DFT results

DFT-r2SCAN run on RuBeGe (Pnma) finished: magnetic moment = 0.00 μB per atom
DFT-r2SCAN run on Rb3W2Br9 (R3m) finished: density = 4.95 g/cm³, energy above competing phases = 29 meV/atom, cohesive energy = 3.36 eV/atom